r2SCAN+rVV10 predicts that BaAgAs2 (Cmcm) has a Ba 5d partial density of states at the Fermi level per eV per Ba atom of 0.16, an Ag 4d partial density of states at the Fermi level per eV per Ag atom of 0.10, an As 4s partial density of states at the Fermi level per eV per As atom of 0.031 and an As 4p partial density of states at the Fermi level per eV per As atom of 0.45.
r2SCAN meta-GGA predicts that monoclinic Y4CTe (#15) has an Y 4d partial density of states at the Fermi level per eV per Y atom of 0.84, a C 2p partial density of states at the Fermi level per eV per C atom of 0.13, a Te 5s partial density of states at the Fermi level per eV per Te atom of 0.005 and a Te 5p partial density of states at the Fermi level per eV per Te atom of 0.064.